Ta2NbC3 (No. 174) by PET-OMat-S (machine-learned potential) (remark: without LO-TO splitting) -> top zone-centre optical mode 747 cm^-1
ordered MoS0.5Se0.25Te1.25 (No. 156), +1% [11-20] uniaxial strain by rev-vdW-DF2 -> computed electronic band gap 0.00 eV
Ba2HfSnSe6 (P-3m1) by SevenNet-l3i5 (machine-learned potential) -> C11 50.19 GPa, C12 26.57 GPa, C13 14.51 GPa, C33 59.18 GPa, C44 -10.01 GPa
Ta2PbSi (Pmn21) by DFT (PBE) -> mass per unit volume 12.46 g/cm³, mean nearest-neighbor separation 2.580 Å, a-axis length 3.615 Å, b lattice parameter 7.477 Å, length of lattice vector c 5.890 Å, average distance from the Ta site to its first coordination shell 2.720 Å
Cu2Ag5In3 (Pm) by DFT (r2SCAN) -> mean atomic volume 18.5 Å³ per atom
HfSn3S8, sheet by HSE06@PBE -> electron affinity (EA) 5.53 eV
orthorhombic germanium telluride, [001]–[010] shear strain: +2.25% by rev-vdW-DF2 -> strain-induced change in total energy 2.259 meV atom⁻¹, shear stress component 1.227 GPa
Cu2GeO2 (C2/c) by MACE-MPA-0 (machine-learned potential) -> frequency of the lowest Γ-point optical mode (negative values denote imaginary frequencies) 39.57 cm^-1